Computed values

crystal & space group & system & theory & remark & result \\
\hline
SiMe3Cl adsorbed on hydroxylated tetragonal SrTiO3(001), SrO-ended, with 3.3 OH that bridge two Sr and 3.3 lattice OH per nm² & - & coverage 0.83 per nm², reacted: split into SiC3H9 (on O) and Cl (on Sr), 1 Si-Cl bond opened & HSE06-D3//r2SCAN+rVV10 & not checked against measurements; the real surface's reconstruction is left out; the surface is metastable, as it has a lower form; other products may be lower & reactive adsorption energy relative to the gas-phase molecule (negative = exothermic) -2.62 eV \\
gas-phase dissociative ionization e⁻ + BMe(NMe2)2 → BMe(NMe2)⁺ + NMe2 + 2 e⁻ & - & - & CCSD(T)//ωB97X-D3(BJ) & not checked against measurements & thermochemical reaction threshold ΔE(0 K) 10.38 eV \\
alpha-quartz silica & No. 154 & complex formed by a tin substitutional on silicon and an interstitial sodium atom, energetically preferred configuration in each charge state & DFT-HSE06 & not checked against measurements & ΔE_form at ε_vol = -1.5% (hydrostatic), q = +1, E_F at VBM 79 meV; ΔE_form at ε_vol = +1.5% (hydrostatic), q = +1, E_F at VBM -68 meV; strain-induced shift in formation energy under -2% in-plane biaxial strain on (001), q = +1, E_F = E_VBM 210 meV; strain-induced shift in formation energy under +2% in-plane biaxial strain on (001), q = +1, E_F = E_VBM -165 meV; ΔE_form (-1% strain, uniaxial stress ∥ [100], q = +1, E_F at VBM, most stable orientation) -8 meV; ΔE_form (+1% strain, uniaxial stress ∥ [100], q = +1, E_F at VBM, most stable orientation) -62 meV \\
baddeleyite-type hafnium oxide & - & complex formed by a zirconium substitutional on hafnium and a missing oxygen atom, charge -1, spin 1/2, on the O site with 4 Hf at a mean 2.20 Å, about C1 symmetry, nucleus: Zr with 6 O at 2.12 to 2.28 Å, part of the defect and with the most spin & DFT-HSE06 & - & spin density integrated over the atom's Voronoi cell 0.415 electrons; local s-channel spin population (PAW-sphere projection) 0.028 electrons; atomic p spin population ρ_p (PAW sphere) 0.001 electrons; integrated d spin density inside the atomic PAW sphere 0.262 electrons; f-projected spin magnetization within the atom's PAW sphere 0.001 electrons \\
reaction Ru(Me-amd)2(CO)2* → Ru(Me-amd)(CO)2* + Me-amd* on Al-terminated RuAl(100) precovered with 1.9 Me-amd per nm² & - & 1.61 nm² cell, Me-amd: N,N'-dimethylacetamidinate & harmonic transition-state theory on rev-vdW-DF2 & this method missed its lab check on clean surfaces' barriers; any barrier to entering the layer is left out; DFT didn't follow the whole path; may be too fast, as any rise to the separated fragments isn't counted & decadic logarithm of the reactive sticking coefficient at 300 °C in the absence of blocking by the layer 0.0 \\
amorphous In-Ga-Zn oxide (In:Ga:Zn = 2:1:2) & - & In atom (neighbours O at 2.09, 2.10, 2.14, 2.16 and 2.18 Å; nearest metal Zn at 2.96 Å; 2.33 Å from the defect) at an O vacancy (charge +2; the missing O was bonded to 3 In; nearest metals In at 2.3 Å, In at 2.4 Å, In at 2.5 Å, Zn at 3.2 Å and In at 3.4 Å) & DFT-r2SCAN & such values missed their lab check, which had only other elements; a learned potential made the glass; includes a lasting rearrangement of the glass; the sign means little, as η is near 1 & ¹¹⁵In quadrupolar coupling constant C_Q 262 MHz; η_Q 0.90 \\
aqueous [Ru(C2HO4)(H2O)5]⁺ & - & octahedral, singlet, ligand bound by 1 carboxyl O, protonated at carboxyl O; ligand, in any protonation state: oxalate & ωB97M-V/SMD//B3LYP-D4 with no outer waters & - & HOMO energy -8.105 eV; lowest unoccupied molecular orbital (LUMO) energy (state may be diffuse) 0.448 eV; implicit solvation energy -382.9 kJ mol⁻¹; μ about the COM 17.71 D \\
CoSi (cobalt monosilicide) & No. 198 & free-standing (111) nanofilm (thickness 1.77 nm), [10-1] transport at 300 K, 28 atomic planes, top and bottom surfaces differ, upper one terminated by Co and cut 0.71 Å above the nearest underlying Si plane & PBEsol on rescaled r2SCAN geometries & not checked against measurements; functionals differ widely on its moments & ballistic conductance per unit width 3.97 G₀/nm; Sharvin conductance per unit area 0.174 ×10¹⁵ S/m²; ballistic G/A as a fraction of the bulk value 2.28; conductivity ratio σ/σ_bulk assuming equal, constant relaxation times 1.47; majority-spin ballistic conductance fraction G_maj/(G_maj + G_min) 37 % \\
adsorbed Zr monomer at a type-B step (triangular microfacet) on Pd(111) & - & - & transition-state theory on RPBE with PBEsol's prefactor & the same calculation in r2SCAN+rVV10 missed its lab check on barriers; the search for paths was incomplete; the adatom is metastable, as it's lower once it enters or rearranges the surface; a saddle lies slightly off the traced path; the slab's magnetism may be an artefact & k_edge per path for hopping along the step foot (T = 25 °C) 2.3e+07 s⁻¹; k_edge per path for hopping along the step foot (T = 100 °C) 2.3e+08 s⁻¹; k_edge per path for hopping along the step foot (T = 250 °C) 3.1e+09 s⁻¹; k_edge per path for hopping along the step foot (T = 400 °C) 1.3e+10 s⁻¹ \\
rutile germanium dioxide & - & copper substitutional on germanium, charge -2, spin 1/2, about C2h symmetry, nucleus: Cu with 6 O at 1.95 to 2.05 Å, part of the defect and with the most spin & DD-PBE0 on HSE06 geometries & not checked against measurements; the sign means little, as η is near 1 & ⁶³Cu NQCC (eQV_zz/h) -141 MHz \\
gaseous TiCp2Cl2 & - & name: dichlorobis(cyclopentadienyl)titanium & G0W0@ωB97X-D3(BJ)//ωB97X-D3(BJ) & not checked against measurements & BE of occupied level 13 (levels counted from the highest, degeneracies grouped) 14.4 eV; BE of occupied level 14 (levels counted from the highest, degeneracies grouped) 14.4 eV; BE of occupied level 15 (levels counted from the highest, degeneracies grouped) 18.0 eV; BE of occupied level 16 (levels counted from the highest, degeneracies grouped) 18.5 eV; BE of occupied level 17 (levels counted from the highest, degeneracies grouped) 23.0 eV; BE of occupied level 18 (levels counted from the highest, degeneracies grouped) 23.2 eV \\
product complex for the gas-phase ligand-exchange reaction SnCl2 + AlH(CH3)2 → SnHCl + Al(CH3)2Cl & - & 2S+1 = 1 & ωB97X-D3(BJ) & - & d(Al–Cl) for the bond formed by the reaction 2.30 Å; Mayer bond order of the Al–Cl bond formed in the reaction 0.62 \\
the reaction TiCpCl3* + SiCl3* → TiCpCl2* + SiCl4* on Si-terminated C49-TiSi2(021) (axes a < c < b) & - & - & RPBE//rev-vdW-DF2 & this method puts whole depositions too far uphill; an adsorbed state has a lower form, perhaps behind a barrier; the surface itself rearranges & energy of reaction with all species adsorbed separately -0.72 eV \\
the reaction Al(CH3)3* → Al(CH3)2* + CH3* on Al/Ni-terminated NiAl(110) precovered with 2.1 PF3 per nm² & - & 0.94 nm² cell & rev-vdW-DF2 & this method missed its lab check on clean surfaces' barriers & energy barrier for the surface reaction from the adsorbed initial state 0.12 eV; transition-state energy referenced to the vapour-phase reactant -0.75 eV; ΔE_TS relative to the clean surface (gas-phase reference for both) 0.03 eV \\
polar Pca2₁ phase of Hf0.5Zr0.5O2 with 6.25 cat.% Sn & - & uniform cation-plane-crossing switching path through Pbcm (oxygen crosses), (001) film, ε_biax = 0%, one quasirandom Hf15Zr15Sn2O64 cell & DFT (LDA) & not checked against measurements & switching barrier E_b 148.8 meV per formula unit; end-point energy difference of the switching path (final minus initial) at fixed dopant arrangement 0.5 meV per formula unit; spontaneous polarization P_s (half the switched charge along c) 68.0 μC cm⁻² \\
amorphous InGaO_x (In/Ga = 1/2) & - & Ga atom (bonded to 5 O; 3.50 Å from the defect) at an O vacancy holding one H (charge +1; as H on metal; the missing O was bonded to 2 In and 2 Ga; nearest metals Ga at 1.9 Å, In at 2.1 Å, In at 2.3 Å, Ga at 2.5 Å and Ga at 3.7 Å) & DFT-r2SCAN & not checked against measurements; a learned potential made the glass; the structure isn't a minimum in HSE06; without the cell's charged background, about 0.2 eV higher per unit of positive charge; with the core hole its sign may differ & initial-state Ga 1s core-level binding energy shift relative to the Ga average in the defect-free film 0.01 eV; initial-state gallium 1s core-electron binding energy minus that of the same atom without the defect 0.06 eV \\
W (tungsten) & No. 229 & ordered alloy with lead at a site fraction x = 1/16 on the tungsten sublattice, W15Pb (Pm-3m), neutral cell, [100] uniaxial tension with lateral and shear stresses relaxed & DFT-r2SCAN & not checked against measurements; earlier instabilities weren't tested & tensile σ_ideal (first true-stress peak) 23.1 GPa; engineering tensile strain at peak stress 17.5 %; ideal tensile strength change (σ_alloy − σ_host)/σ_host -28.5 % \\
a-In–Ga–Zn–O with cation ratio In:Ga:Zn = 1:2:1 & - & O atom (bonded to 2 In, 1 Ga and 1 Zn; to 2 In and 1 Ga without the defect; 3.26 Å from the defect) at interstitial H (charge -1; as a hydroxyl; nearest metals In at 2.5 Å, Zn at 2.6 Å, In at 2.7 Å, In at 2.7 Å and Zn at 2.8 Å) & HSE06 on r2SCAN geometries & such values missed their lab check; a learned potential made the glass; it may ionize in a larger cell; metals trap two of the electrons, and in HSE06 such forms are almost never as stable as charge +1; includes a lasting rearrangement of the glass & ¹⁷O quadrupolar coupling constant C_Q -2.01 MHz \\
HfZrO4 (HZO) & No. 7 & yttrium substitutional on zirconium, total magnetic moment 2 μB for q = +1 and 1 μB for q = 0 & HSE06 + one-dimensional multiphonon theory & the same atoms are lower as another defect; the host also self-traps holes; such values missed their lab check badly, and real capture can be far faster & hole trapping cross-section at room temperature, direct multiphonon mechanism, trap charge 0 before capture 2e-15 cm²; hole trapping cross-section at 150 K, direct multiphonon mechanism, trap charge 0 before capture 1e-15 cm²; hole trapping cross-section at 450 K, direct multiphonon mechanism, trap charge 0 before capture 2.9e-15 cm²; C_p (300 K, direct multiphonon capture, defect charge q = 0 before capture) 1.5e-08 cm³/s; activation energy of the hole capture cross section near 300 K for charge state 0 0.03 eV \\
CoCp2 adsorbed on bare Mo(110) & - & molecularly adsorbed at 0.89 per nm² & vdW-DF2 & partly dissociated, with a bond stretched by over 18% & minimum Co-Mo distance between adsorbate Co and surface Mo 2.40 Å \\
Si(001)-2×1 surface without adsorbates & - & band of the O-H stretch of OH bonded to Si (one mode per cell) at the reacting site after the step H2O(g) → OH* + H* (at the two atoms of one dimer (bare Si and bare Ge)), simulation cell of 2.4 nm² & DFT-PBEsol & the product may have lower forms & harmonic vibrational frequency 3683 cm-1 \\
the reactant complex of the gas-phase oxidative addition Ru(CH2CHCH2)2 + CH4 → RuH(CH2CHCH2)2(CH3) & - & singlet & ωB97M-V//ωB97X-D3(BJ) & not checked against measurements & relative enthalpy ΔH at 298 K (isolated reactants taken as zero) -29.4 kJ mol⁻¹ \\
3/4-ML Cl-covered GaN(0001) (ML = one Cl per top Ga) & - & ligand transfer Cl* + Hacac → acac* + HCl, which hands acac to a top Ga atom (originally bonded to 3 N and 2 Cl), cell area 1.05 nm² & RPBE//r2SCAN+rVV10 & not checked against measurements; other bonds change too; the polar slab has an unscreened field & ΔE_r from isolated reactants to desorbed products 1.49 eV; reaction energy before product desorption, relative to the separated reactants 2.60 eV \\
the reaction TaCp(CO)2* → TaCp(CO)* + CO* on N-terminated ε-TaN(10-11) & - & - & harmonic transition-state theory on RPBE//rev-vdW-DF2 & a pose with a barely broken bond is lower & log10 k_fwd (s⁻¹) at 200 °C 12.9; log10 k_fwd (s⁻¹) at 300 °C 12.9; log10 k_fwd (s⁻¹) at 400 °C 12.9 \\